First-principles data

## dissociative electron attachment to gas-phase GaCl(AsH$_3$) producing GaCl⁻ and AsH$_3$
ωB97M-V//ωB97X-D3(BJ) results
remark: not checked against measurements
thermodynamic energy threshold E$_{thr}$ at 0 K: -0.07 eV

## the gas-phase dissociative electron attachment e⁻ + SiMe2Cl2 → SiMe2Cl + Cl⁻
r2SCAN-D4//ωB97X-D3(BJ) results
remark: not checked against measurements
thermodynamic energy threshold E$_{thr}$ at 0 K: 1.25 eV

## the gas-phase ion-pair formation e⁻ + SiH3(OEt) → SiH3⁻ + OEt⁺ (rearranged) + e⁻
CCSD(T)//ωB97X-D3(BJ) results
remark: not checked against measurements
thermodynamic energy threshold E$_{thr}$ at 0 K: 9.68 eV

## the gas-phase dissociative electron attachment e⁻ + SiF3(NMe2) → SiF3 + NMe2⁻
ωB97M-V//ωB97X-D3(BJ) results
remark: not checked against measurements
thermodynamic energy threshold E$_{thr}$ at 0 K: 4.11 eV

## the gas-phase dissociative ionization e⁻ + ZrMeCl → ZrCl + CH3⁺ + 2 e⁻
ωB97M-V//ωB97X-D3(BJ) results
remark: not checked against measurements; a ground state's spin is unsure
thermodynamic energy threshold E$_{thr}$ at 0 K: 12.86 eV

## the gas-phase dissociative ionization e⁻ + ReH → Re⁺ + H + 2 e⁻
ωB97M-V//ωB97X-D3(BJ) results
remark: not checked against measurements
thermodynamic energy threshold E$_{thr}$ at 0 K: 10.06 eV

## gas-phase dissociative ionization e⁻ + SH(OiPr) → S(OiPr) + H⁺ + 2 e⁻
CCSD(T)//ωB97X-D3(BJ) results
remark: not checked against measurements
thermodynamic energy threshold E$_{thr}$ at 0 K: 16.83 eV

## process SiCl$_3$(OCH$_2$CF$_3$)(g) + e⁻ → SiCl$_2$(OCH$_2$CF$_3$)⁺(g, rearranged) + Cl(g) + 2e⁻
r2SCAN-D4//ωB97X-D3(BJ) results
remark: not checked against measurements
thermodynamic energy threshold E$_{thr}$ at 0 K: 11.36 eV

## gas-phase dissociative ionization e⁻ + InMe2(AsH3) → InMe(AsH3)⁺ + CH3 + 2 e⁻
CCSD(T)//ωB97X-D3(BJ) results
remark: not checked against measurements
thermodynamic energy threshold E$_{thr}$ at 0 K: 8.08 eV

## Cl atom elimination from NbCl$_4$ upon gas-phase electron capture to leave the NbCl$_3$⁻ anion
ωB97M-V//ωB97X-D3(BJ) results
remark: not checked against measurements
thermodynamic energy threshold E$_{thr}$ at 0 K: 1.89 eV

## gas-phase ion-pair formation e⁻ + BMeBr2 → BBr2⁺ + CH3⁻ + e⁻
CCSD(T)//ωB97X-D3(BJ) results
remark: not checked against measurements
thermodynamic energy threshold E$_{thr}$ at 0 K: 11.50 eV

## electron-impact ion-pair formation from gas-phase B(CO) giving CO⁺ + B⁻
B2GP-PLYP-D3(BJ)//ωB97X-D3(BJ) results
remark: not checked against measurements
thermodynamic energy threshold E$_{thr}$ at 0 K: 14.80 eV